Calculated properties

According to DFT-r2SCAN, Pd2Zn7MgO10 (Pmm2, no. 25) has a compression modulus of 153 GPa.
According to optB86b-vdW, WNb2O6 (P42/mnm, no. 136) has a calculated density of 7.42 g cm⁻³, an E_hull (compound itself excluded from the hull) of 80 meV atom⁻¹ and a total density of states (TDOS) at E_F of 0.50 per eV per atom.
According to DFT-r2SCAN, PtNb6Ge (Pm-3, no. 200) has a calculated density of 9.97 g cm⁻³, an E_hull (compound itself excluded from the hull) of 63 meV atom⁻¹, a cohesive energy per atom of 6.39 eV atom⁻¹ and a total density of states (TDOS) at E_F of 1.21 per eV per atom.
At the DFT-PBEsol level, Cu2Y (Imma, no. 74) shows a heat of formation of -0.25 eV atom⁻¹.
At the r2SCAN+rVV10 level, Ga6LiSi (R-3m, no. 166) shows a heat of formation of -0.09 eV atom⁻¹.
According to r2SCAN+U+rVV10, with HSE06's ε∞, BeCu2O3 (Pmmn, no. 59) has a low-frequency dielectric constant of 12.1.
According to DFT-r2SCAN, ScLuO3 (R-3, no. 148) has a mean atomic volume of 12.6 A^3/atom.
According to HSE06+D3, Al2CS (P-3m1, no. 164) has a total magnetic moment per atom of 0.00 μ_B/atom.